When the aqueous equilibrium [Sc(H2O)7]³⁺ + HO2⁻ ⇌ [Sc(HO2)(H2O)5]²⁺ + 2 H2O (ligand, in any protonation state: peroxide) is calculated with r2SCAN-D4/SMD//B3LYP-D4 with 12 explicit outer waters (remark: the same calculation in ωB97M-V/SMD missed its lab check; the method's mean absolute error on like measurements is 1.9 log units), the log10 of the binding constant at 25 °C is 9.9.
When a Ga atom (bonded to 4 O at 1.82 to 1.86 Å) (the higher in coupling of 2 such) in amorphous In-Ga oxide (In:Ga = 3:1) (defect-free, quenched sample 4) is calculated with r2SCAN (remark: such values missed their lab check; a learned potential made the glass), the quadrupole coupling C_Q of ⁷¹Ga is 14.0 MHz and the field-gradient asymmetry η is 0.84.